First-principles data

r²SCAN+rVV10 run on surface-fluorinated α-Al₂O₃(0001), 10.2 F nm⁻², top Al atom (originally bonded to 3 F and 3 O) carrying 1 hfac (the surface has 1 F fewer), restructured surface, 1.37 nm² supercell (remark: the starting site has a lower form; the surface has many rebuilt forms, and lower ones may exist) finished: Bader charge q of the aluminum atom = 2.61 e, sum of the Bader charges of the ligands = -0.88 e, outward movement of the Al atom = -0.07 Å, d_min(Al–surface) = 1.78 Å, remaining surface coordination of the Al atom, ligands excluded = 4